Computed values

Formula & Symmetry & Theory & Result \\
\hline
V$_{4}$InGeN$_{2}$ & P-6m2 & DFT-r2SCAN & 4s-projected electron count per Ge site in the occupied bands 1.5; occupied Ge 4s band center relative to the Fermi level -9.12 eV; 4p-projected electron count per Ge site in the occupied bands 2.9; occupied Ge 4p band center relative to the Fermi level -3.72 eV; 2p-projected electron count per N site in the occupied bands 4.1; occupied N 2p band center relative to the Fermi level -6.17 eV \\
Sc4Mo2Al3C3 & C2/c & DFT-r2SCAN & 3d-projected electron count per Sc site in the occupied bands 1.8; occupied Sc 3d band center relative to the Fermi level -2.19 eV; 4d-projected electron count per Mo site in the occupied bands 5.1; occupied Mo 4d band center relative to the Fermi level -2.90 eV; 3p-projected electron count per Al site in the occupied bands 2.3; occupied Al 3p band center relative to the Fermi level -2.44 eV \\
LaGa$_{2}$Al$_{4}$ & Cmmm & DFT-r2SCAN & 5d-projected electron count per La site in the occupied bands 2.2; occupied La 5d band center relative to the Fermi level -2.65 eV; 4f-projected electron count per La site in the occupied bands 0.2; occupied La 4f band center relative to the Fermi level -1.50 eV; 4s-projected electron count per Ga site in the occupied bands 1.0; occupied Ga 4s band center relative to the Fermi level -6.84 eV \\
Y6MgZn & I4/mmm & DFT-r2SCAN & 4d-projected electron count per Y site in the occupied bands 2.2; occupied Y 4d band center relative to the Fermi level -0.97 eV; 3d-projected electron count per Zn site in the occupied bands 10; occupied Zn 3d band center relative to the Fermi level -6.95 eV \\
C$_{24}$H$_{22}$N$_{2}$O$_{22}$V$_{2}$ & P-1 & r2SCAN+rVV10 & 2p-projected electron count per N site in the occupied bands 3.3; N 2p-band center vs. VBM (occupied states) -5.83 eV; 1s-projected electron count per H site in the occupied bands 0.5; H 1s-band center vs. VBM (occupied states) -7.83 eV; 3d-projected electron count per V site in the occupied bands 3.1; V 3d-band center vs. VBM (occupied states) -2.12 eV \\
ScRh$_{2}$Sn & P4/mmm & DFT-r2SCAN & 5p-projected electron count per Sn site in the occupied bands 2.7; occupied Sn 5p band center relative to the Fermi level -4.31 eV \\
Sr$_{2}$Pt$_{4}$Sn$_{3}$As & P-4m2 & DFT-r2SCAN & 4s-projected electron count per As site in the occupied bands 1.8; occupied As 4s band center relative to the Fermi level -11.44 eV; 4p-projected electron count per As site in the occupied bands 3.7; occupied As 4p band center relative to the Fermi level -3.89 eV \\
Ba$_{2}$Zn$_{3}$F$_{10}$ & C2/m & DFT-r2SCAN & 5p-projected electron count per Ba site in the occupied bands 6.0; Ba 5p-band center vs. VBM (occupied states) -9.59 eV; 3d-projected electron count per Zn site in the occupied bands 10; Zn 3d-band center vs. VBM (occupied states) -2.99 eV; 2p-projected electron count per F site in the occupied bands 5.8; F 2p-band center vs. VBM (occupied states) -2.52 eV \\
ZnInGa$_{2}$ & P2$_{1}$/m & DFT-r2SCAN & 3d-projected electron count per Zn site in the occupied bands 9.9; occupied Zn 3d band center relative to the Fermi level -7.90 eV; 5s-projected electron count per In site in the occupied bands 1.3; occupied In 5s band center relative to the Fermi level -4.75 eV; 5p-projected electron count per In site in the occupied bands 1.8; occupied In 5p band center relative to the Fermi level -4.11 eV \\
Na2Co2TeO6 & C2/m & r2SCAN+U & 3d-projected electron count per Co site in the occupied bands 7.2; Co 3d-band center vs. VBM (occupied states) -2.63 eV; 5s-projected electron count per Te site in the occupied bands 0.7; Te 5s-band center vs. VBM (occupied states) -10.01 eV; 5p-projected electron count per Te site in the occupied bands 1.3; Te 5p-band center vs. VBM (occupied states) -6.13 eV \\
MgHfIr$_{2}$ & P4/mmm & DFT-r2SCAN & 5d-projected electron count per Hf site in the occupied bands 3.1; occupied Hf 5d band center relative to the Fermi level -3.72 eV; 5d-projected electron count per Ir site in the occupied bands 8.2; occupied Ir 5d band center relative to the Fermi level -3.21 eV \\
TlFeC$_{3}$O$_{4}$N & P2$_{1}$3 & DFT-r2SCAN & 6s-projected electron count per Tl site in the occupied bands 2.0; Tl 6s-band center vs. VBM (occupied states) -4.12 eV; 6p-projected electron count per Tl site in the occupied bands 0.6; Tl 6p-band center vs. VBM (occupied states) -3.29 eV; 3d-projected electron count per Fe site in the occupied bands 6.7; Fe 3d-band center vs. VBM (occupied states) -1.99 eV \\
scandium pyrogermanate (Sc$_{2}$Ge$_{2}$O$_{7}$) & Fd-3m & DFT-r2SCAN & 3d-projected electron count per Sc site in the occupied bands 1.1; Sc 3d-band center vs. VBM (occupied states) -2.78 eV; 4s-projected electron count per Ge site in the occupied bands 0.6; Ge 4s-band center vs. VBM (occupied states) -7.47 eV; 4p-projected electron count per Ge site in the occupied bands 0.9; Ge 4p-band center vs. VBM (occupied states) -4.54 eV \\
Ba2Pd5Ga4 & Fmmm & DFT-r2SCAN & 5p-projected electron count per Ba site in the occupied bands 5.9; occupied Ba 5p band center relative to the Fermi level -13.70 eV; 4d-projected electron count per Pd site in the occupied bands 9.4; occupied Pd 4d band center relative to the Fermi level -3.32 eV; 4s-projected electron count per Ga site in the occupied bands 1.3; occupied Ga 4s band center relative to the Fermi level -6.49 eV \\
Ca$_{2}$La$_{3}$Sn$_{4}$ & P2$_{1}$/c & DFT-r2SCAN & 5p-projected electron count per Sn site in the occupied bands 3.2; occupied Sn 5p band center relative to the Fermi level -1.79 eV \\
Mg4In4Sn & I4/mmm & DFT-r2SCAN & 5p-projected electron count per Sn site in the occupied bands 3.3; occupied Sn 5p band center relative to the Fermi level -3.18 eV \\
Ti4Ge3Si & P21/m & DFT-r2SCAN & 3d-projected electron count per Ti site in the occupied bands 3.1; occupied Ti 3d band center relative to the Fermi level -1.98 eV; 4s-projected electron count per Ge site in the occupied bands 1.3; occupied Ge 4s band center relative to the Fermi level -9.63 eV; 4p-projected electron count per Ge site in the occupied bands 3.0; occupied Ge 4p band center relative to the Fermi level -3.90 eV \\
MnCr$_{2}$MoO$_{8}$ & Cmmm & r2SCAN+U & 3d-projected electron count per Mn site in the occupied bands 4.8; occupied Mn 3d band center relative to the Fermi level -4.91 eV; 3d-projected electron count per Cr site in the occupied bands 4.0; occupied Cr 3d band center relative to the Fermi level -2.97 eV; 4d-projected electron count per Mo site in the occupied bands 3.4; occupied Mo 4d band center relative to the Fermi level -4.66 eV \\
monoclinic wolframite-type copper tungstate & - & DFT-r2SCAN & 3d-projected electron count per Cu site in the occupied bands 9.2; Cu 3d-band center vs. VBM (occupied states) -2.18 eV; 5d-projected electron count per W site in the occupied bands 3.1; W 5d-band center vs. VBM (occupied states) -5.07 eV; 2p-projected electron count per O site in the occupied bands 4.9; O 2p-band center vs. VBM (occupied states) -3.66 eV \\
Y3GaTe2 & Immm & r2SCAN+rVV10 & 4d-projected electron count per Y site in the occupied bands 2.0; occupied Y 4d band center relative to the Fermi level -2.60 eV; 4s-projected electron count per Ga site in the occupied bands 1.2; occupied Ga 4s band center relative to the Fermi level -5.93 eV; 4p-projected electron count per Ga site in the occupied bands 2.6; occupied Ga 4p band center relative to the Fermi level -1.08 eV \\
Mn$_{2}$TeS$_{6}$ & C2/m & r2SCAN+rVV10 & 3d-projected electron count per Mn site in the occupied bands 5.3; Mn 3d-band center vs. VBM (occupied states) -3.83 eV; 5s-projected electron count per Te site in the occupied bands 1.9; Te 5s-band center vs. VBM (occupied states) -11.76 eV; 5p-projected electron count per Te site in the occupied bands 3.0; 3p-projected electron count per S site in the occupied bands 4.5 \\
BaRhPdIn$_{2}$ & P4/nmm & DFT-r2SCAN & 5s-projected electron count per In site in the occupied bands 1.3; occupied In 5s band center relative to the Fermi level -5.64 eV; 5p-projected electron count per In site in the occupied bands 2.0; occupied In 5p band center relative to the Fermi level -2.52 eV \\
Mg$_{3}$GeTe$_{4}$ & I-42m & r2SCAN+rVV10 & 4s-projected electron count per Ge site in the occupied bands 2.0; Ge 4s-band center vs. VBM (occupied states) -7.22 eV; 4p-projected electron count per Ge site in the occupied bands 2.0; 5s-projected electron count per Te site in the occupied bands 1.8; Te 5s-band center vs. VBM (occupied states) -11.27 eV; 5p-projected electron count per Te site in the occupied bands 5.1 \\
Ti2Pd9Au & P4/mmm & DFT-r2SCAN & 3d-projected electron count per Ti site in the occupied bands 2.6; occupied Ti 3d band center relative to the Fermi level -2.57 eV; 4d-projected electron count per Pd site in the occupied bands 9.3; occupied Pd 4d band center relative to the Fermi level -2.87 eV; 5d-projected electron count per Au site in the occupied bands 9.7; occupied Au 5d band center relative to the Fermi level -4.02 eV \\